First-principles data

Compound	Space group	System	Method	Remark	Result
ZrCuIn5	P4/mmm	-	r2SCAN	-	bulk resistivity at room temperature 44.9 uOhm cm
B19 TiPt	-	(001) biaxial strain, ε∥ = +2%, ε⊥ = 0	EAM (force field)	-	energy relative to the unstrained structure 13.26 meV/atom; average in-plane stress (σxx + σyy)/2 (tensile > 0) 6.188 GPa
Ti6C	P-31m, #162	lattice fixed to that of Ti6N	PBEsol	without LO-TO splitting	highest phonon wavenumber at q = 0 (without LO–TO splitting) 629 cm-1
LaPdIn2Si	Imm2, #44	-	MS1	-	density of states within about 0.2 eV of the Fermi energy 0.243 states/eV per atom